Computed values

CCSD(T)//ωB97X-D3(BJ) predicts that the bimolecular gas-phase insertion step SiCl2 + RuCl4 → Ru(SiCl3)Cl3 (remark: the same calculation in ωB97M-V missed its lab check on transition metals' reaction enthalpies; a ground state's spin is unsure) has a reaction enthalpy ΔH$_r$ (298 K) of -294.8 kJ mol⁻¹. PW6B95-D3(BJ)//ωB97X-D3(BJ) gives the gas-phase ligand exchange Co(tmeda)Cl2 + AlI3 → Co(tmeda)ClI + AlClI2 (tmeda: tetramethylethylenediamine) (remark: not checked against measurements) a reaction enthalpy ΔH$_r$ (298 K) of -23.8 kJ mol⁻¹. r²SCAN-D4//ωB97X-D3(BJ) gives the gas-phase oxidative addition of Cl$_2$ to Co(CO)$_3$ to form CoCl$_2$(CO)$_3$ (remark: the same calculation in ωB97M-V missed its lab check on transition metals' reaction enthalpies; the path may end in a higher isomer of the product) a reaction enthalpy ΔH$_r$ (298 K) of -261.2 kJ mol⁻¹. PBE0-D3(BJ)//ωB97X-D3(BJ) gives the gas-phase reaction RuOF$_4$ + (CH$_3$)$_3$CNH$_2$ → RuO((CH$_3$)$_3$CNH)F$_3$ + HF (remark: the same calculation in ωB97M-V missed its lab check on transition metals' reaction enthalpies) a reaction enthalpy ΔH$_r$ (298 K) of -109.7 kJ mol⁻¹. r²SCAN-D4//ωB97X-D3(BJ) gives the formation of SiH(CH$_2$CH$_3$)$_2$(N(CH$_3$)$_2$) and ZnH(C$_2$H$_5$) by gas-phase ligand metathesis of SiH$_2$(CH$_2$CH$_3$)(N(CH$_3$)$_2$) with Zn(C$_2$H$_5$)$_2$ (remark: not checked against measurements) a reaction enthalpy ΔH$_r$ (298 K) of -29.2 kJ mol⁻¹. PW6B95-D3(BJ)//ωB97X-D3(BJ) predicts that the gas-phase protolysis SiH(CH3)3 + HBr → SiBr(CH3)3 + H2 has a reaction enthalpy ΔH$_r$ (298 K) of -99.8 kJ mol⁻¹. PBE0-D3(BJ)//ωB97X-D3(BJ) gives the vapor-phase conversion of TiH$_3$F and SiH$_4$ into TiH$_4$ and SiH$_3$F by exchange of ligands (remark: not checked against measurements) a reaction enthalpy ΔH$_r$ (298 K) of 127.8 kJ mol⁻¹. PW6B95-D3(BJ)//ωB97X-D3(BJ) gives the formation of W(N(CH3)2)Br4 and SiH3Br from WBr5 and SiH3N(CH3)2 by gas-phase ligand exchange (remark: not checked against measurements; strong spin-orbit coupling is left out) a reaction enthalpy ΔH$_r$ (298 K) of -64.3 kJ mol⁻¹. r²SCAN-D4//ωB97X-D3(BJ) predicts that the gas-phase oxidative addition of H$_2$O to CuI to form CuH(OH)I (remark: the same calculation in ωB97M-V missed its lab check on transition metals' reaction enthalpies; a species has a lower, rearranged form; a species is a high-lying triplet, not what would really form) has a reaction enthalpy ΔH$_r$ (298 K) of 159.4 kJ mol⁻¹. PW6B95-D3(BJ)//ωB97X-D3(BJ) gives the gas-phase ligand exchange Ni(CH2CHCH2)2 + Ga(CH3)3 → Ni(CH2CHCH2)(CH3) + Ga(CH2CHCH2)(CH3)2 (remark: not checked against measurements) a reaction enthalpy ΔH$_r$ (298 K) of 147.9 kJ mol⁻¹. ωB97M-V//ωB97X-D3(BJ) predicts that SiH(CH$_3$)$_3$ + H$_2$ → SiH$_2$(CH$_3$)$_2$ + CH$_4$ (gas-phase protonolysis) has a reaction enthalpy ΔH$_r$ (298 K) of -11.9 kJ mol⁻¹, a Δ$_r$G(100 °C, 1 bar) of -20.1 kJ mol⁻¹, a Δ$_r$G(200 °C, 1 bar) of -21.7 kJ mol⁻¹, a Δ$_r$G(300 °C, 1 bar) of -22.9 kJ mol⁻¹ and a Δ$_r$G(400 °C, 1 bar) of -23.7 kJ mol⁻¹. PW6B95-D3(BJ)//ωB97X-D3(BJ) gives the gas-phase ligand exchange Sc(Me-amd)Cp2 + AlCl3 → ScCp2Cl + Al(Me-amd)Cl2 (Me-amd: N,N'-dimethylacetamidinate) (remark: not checked against measurements) a reaction enthalpy ΔH$_r$ (298 K) of -90.5 kJ mol⁻¹. PW6B95-D3(BJ)//ωB97X-D3(BJ) predicts that IrCl(CO)$_3$ + SiCl$_3$ → Ir(CO)$_3$ + SiCl$_4$ (abstraction, gas phase) (remark: the same calculation in ωB97M-V missed its lab check on transition metals' reaction enthalpies; strong spin-orbit coupling is left out) has a reaction enthalpy ΔH$_r$ (298 K) of -67.0 kJ mol⁻¹. ωB97M-V//ωB97X-D3(BJ) predicts that the gas-phase ligand exchange SiHCl3 + Si(CH3)3(N(CH3)2) → SiHCl2N(CH3)2 + SiCl(CH3)3 (remark: not checked against measurements) has a reaction enthalpy ΔH$_r$ (298 K) of -41.1 kJ mol⁻¹, a Δ$_r$G(100 °C, 1 bar) of -43.5 kJ mol⁻¹, a Δ$_r$G(200 °C, 1 bar) of -44.1 kJ mol⁻¹, a Δ$_r$G(300 °C, 1 bar) of -44.6 kJ mol⁻¹ and a Δ$_r$G(400 °C, 1 bar) of -45.2 kJ mol⁻¹. ωB97M-V//ωB97X-D3(BJ) gives the gas-phase ligand exchange HfF4 + SiH(CH3)3 → HfHF3 + SiF(CH3)3 (remark: not checked against measurements) a reaction enthalpy ΔH$_r$ (298 K) of 56.2 kJ mol⁻¹, a Δ$_r$G(100 °C, 1 bar) of 51.9 kJ mol⁻¹, a Δ$_r$G(200 °C, 1 bar) of 50.7 kJ mol⁻¹, a Δ$_r$G(300 °C, 1 bar) of 49.5 kJ mol⁻¹ and a Δ$_r$G(400 °C, 1 bar) of 48.2 kJ mol⁻¹. PW6B95-D3(BJ)//ωB97X-D3(BJ) predicts that the vapor-phase conversion of MoI$_4$ and SiH$_2$Cl$_2$ into MoHI$_3$ and SiHCl$_2$I by exchange of ligands (remark: not checked against measurements) has a reaction enthalpy ΔH$_r$ (298 K) of 61.7 kJ mol⁻¹. PW6B95-D3(BJ)//ωB97X-D3(BJ) predicts that the gas-phase oxidative addition Mo(EtCp)2 + HCl → MoH(EtCp)2Cl (remark: the same calculation in ωB97M-V missed its lab check on transition metals' reaction enthalpies) has a reaction enthalpy ΔH$_r$ (298 K) of -173.0 kJ mol⁻¹. PW6B95-D3(BJ)//ωB97X-D3(BJ) predicts that the gas-phase ligand exchange TiCpCl3 + AlH3 → TiHCl3 + AlH2Cp (remark: not checked against measurements) has a reaction enthalpy ΔH$_r$ (298 K) of 110.3 kJ mol⁻¹. PW6B95-D3(BJ)//ωB97X-D3(BJ) predicts that the gas-phase protolysis Cu(dmap)2 + CH3OH → Cu(CH3O)(dmap) + Hdmap (Hdmap: 1-dimethylamino-2-propanol, dmap: 1-dimethylamino-2-propoxide) (remark: the same calculation in ωB97M-V missed its lab check on transition metals' reaction enthalpies) has a reaction enthalpy ΔH$_r$ (298 K) of 87.4 kJ mol⁻¹. r²SCAN-D4//ωB97X-D3(BJ) predicts that the gas-phase formation of RhCl2F4 and HF from RhClF5 and HCl by protonolysis (remark: the same calculation in ωB97M-V missed its lab check on transition metals' reaction enthalpies; a species has a lower, rearranged form) has a reaction enthalpy ΔH$_r$ (298 K) of -30.3 kJ mol⁻¹. r²SCAN-D4//ωB97X-D3(BJ) gives the gas-phase ligand exchange Ta(N(CH3)2)5 + BH3 → TaH(N(CH3)2)4 + BH2N(CH3)2 (remark: not checked against measurements) a reaction enthalpy ΔH$_r$ (298 K) of -103.4 kJ mol⁻¹. PW6B95-D3(BJ)//ωB97X-D3(BJ) gives the addition reaction OsO$_4$ + H$_2$S → OsO$_3$(OH)(SH) in the gas phase (remark: not checked against measurements) a reaction enthalpy ΔH$_r$ (298 K) of 46.0 kJ mol⁻¹. PBE0-D3(BJ)//ωB97X-D3(BJ) gives the vapor-phase conversion of Ta(CH$_3$O)$_5$ and SiH$_2$Cl$_2$ into Ta(CH$_3$O)$_4$Cl and SiH$_2$ClOCH$_3$ by exchange of ligands (remark: not checked against measurements) a reaction enthalpy ΔH$_r$ (298 K) of -45.6 kJ mol⁻¹. PW6B95-D3(BJ)//ωB97X-D3(BJ) predicts that the gas-phase protolysis Ru(EtCp)(dmpd) + HI → Ru(dmpd)I + EtCpH (EtCpH: 1-ethylcyclopentadiene, dmpd: 2,4-dimethylpentadienyl) (remark: the same calculation in ωB97M-V missed its lab check on transition metals' reaction enthalpies) has a reaction enthalpy ΔH$_r$ (298 K) of 124.2 kJ mol⁻¹. PBE0-D3(BJ)//ωB97X-D3(BJ) predicts that the gas-phase protolysis SiH3N(CH3)2 + HBr → SiH3Br + HN(CH3)2 has a reaction enthalpy ΔH$_r$ (298 K) of -40.8 kJ mol⁻¹. ωB97M-V//ωB97X-D3(BJ) predicts that the gas-phase ligand exchange InCl3 + GeH4 → InHCl2 + GeH3Cl (remark: not checked against measurements) has a reaction enthalpy ΔH$_r$ (298 K) of 20.5 kJ mol⁻¹, a Δ$_r$G(100 °C, 1 bar) of 11.7 kJ mol⁻¹, a Δ$_r$G(200 °C, 1 bar) of 8.8 kJ mol⁻¹, a Δ$_r$G(300 °C, 1 bar) of 5.8 kJ mol⁻¹ and a Δ$_r$G(400 °C, 1 bar) of 2.7 kJ mol⁻¹. CCSD(T)//ωB97X-D3(BJ) predicts that the vapor-phase conversion of InH$_2$(CH$_3$) and BH$_3$ into InH$_3$ and BH$_2$CH$_3$ by exchange of ligands (remark: not checked against measurements) has a reaction enthalpy ΔH$_r$ (298 K) of -27.6 kJ mol⁻¹. r²SCAN-D4//ωB97X-D3(BJ) predicts that HfH$_2$F$_2$ + H$_2$ → HfH$_3$F + HF (gas-phase protonolysis) (remark: the same calculation in ωB97M-V missed its lab check on transition metals' reaction enthalpies) has a reaction enthalpy ΔH$_r$ (298 K) of 243.8 kJ mol⁻¹. PW6B95-D3(BJ)//ωB97X-D3(BJ) gives the gas-phase ligand exchange Ti(N(CH3)2)2Cl2 + Al(CH3)3 → Ti(N(CH3)2)2(CH3)Cl + Al(CH3)2Cl (remark: not checked against measurements) a reaction enthalpy ΔH$_r$ (298 K) of 22.6 kJ mol⁻¹. CCSD(T)//ωB97X-D3(BJ) predicts that the gas-phase ligand exchange WHCl4 + AlH3 → WH2Cl3 + AlH2Cl (remark: not checked against measurements; a structure keeps a stray imaginary mode; strong spin-orbit coupling is left out) has a reaction enthalpy ΔH$_r$ (298 K) of -92.1 kJ mol⁻¹. PBE0-D3(BJ)//ωB97X-D3(BJ) gives the gas-phase oxidative addition TaHCp2 + NH3 → TaH2(NH2)Cp2 (remark: the same calculation in ωB97M-V missed its lab check on transition metals' reaction enthalpies; strong spin-orbit coupling is left out) a reaction enthalpy ΔH$_r$ (298 K) of -82.8 kJ mol⁻¹. PW6B95-D3(BJ)//ωB97X-D3(BJ) gives the gas-phase insertion InCl3 + SiHCl → In(SiHCl2)Cl2 a reaction enthalpy ΔH$_r$ (298 K) of -216.2 kJ mol⁻¹.